DFT results

Ca4Al2Sb2Te3 in R-3m | r²SCAN+rVV10 | average volume per atom: 30 Å³ per atom